Computed values

At the GGA-PBEsol level, tetragonal CSi4 (space group I-4m2, #119) shows a theoretical energy band gap of 0.00 eV. Experimentally, Si0.8C0.2 (alloy, amorphous) has a band gap of 2.0 eV (film, plasma-deposited from SiH4 and C2H4). At the r2SCAN+rVV10 level, monoclinic S7Sb8Te5 (space group Pm, #6) shows a theoretical energy band gap of 0.53 eV. At the GGA-PBE level, the hexagonal lanthanum oxide(0001) surface (space group P-3m1, #164) (18.1 Å slab) shows a theoretical energy band gap of 3.95 eV. Measurements on bulk La2O3 (P-3m1) find a band gap of 6.0 eV (approximate). According to GGA-PBEsol, trigonal Cd4HgMg3S4Se4 (space group P3m1, #156) has a theoretical energy band gap of 1.16 eV. According to GGA-PBE, monoclinic Ge3Ir4Ni4Si5 (space group Pm, #6) has a theoretical energy band gap of 0.00 eV. According to GGA-PBEsol, the rhombohedral InO3Sc(0001) surface (space group R-3, #148) (14.3 Å slab) has a theoretical energy band gap of 2.94 eV. At the HSE06@PBE level, a sheet of WMoTe4 (space group Pmma) (3 layers) shows a theoretical energy band gap of 1.30 eV. At the r²SCAN level, the (100) surface of Ti4CN (space group Cmmm) (3.5 Å film) shows a theoretical energy band gap of 0.00 eV. According to GGA-PBE, a (10-10)-cut slab of tantalum hemicarbide (roughly 11 angstroms thick) has a theoretical energy band gap of 0.00 eV. According to HSE06, the (001) surface of galena (PbS) (space group Fm-3m) (14.8 Å film) has a theoretical energy band gap of 1.25 eV. Experiment gives bulk PbS (cubic, Fm-3m) a band gap of 0.41 eV (298 K). According to PBE0, monoclinic Mn2O7PV (space group Cm, #8) has a theoretical energy band gap of 2.05 eV. According to r2SCAN+D3(BJ), monoclinic MgO6Si2Sn (space group C2/c, #15) has a theoretical energy band gap of 3.64 eV.